monoclinic HfO₂, pair made of Nb replacing Hf and Sn replacing Hf, charge 0, spin 1/2, about C1 symmetry, nucleus: Nb with 7 O at 1.98 to 2.27 Å, part of the defect and with the most spin by DD-PBE0 on HSE06 geometries (remark: transition-metal guests' couplings missed their lab check; the orbital term is left out, and may be large) => axial ⁹³Nb hyperfine coupling b (A∥ = a + 2b) 109 MHz